B3LYP-D4/C-PCM with 12 explicit outer waters predicts that [Pt(C₂H₈N₂)(H₂O)₂]²⁺ in aqueous solution (square planar, singlet, ligand bound by 2 amine N; ligand, in any protonation state: ethylenediamine) has an average Pt–N(amino) bond distance of 2.034 Å, a ⟨r(Pt–OH2)⟩ of 2.087 Å, a count of donated hydrogen bonds to outer-sphere water of 7 and a number of H-bonds accepted by the solute from the outer waters of 2.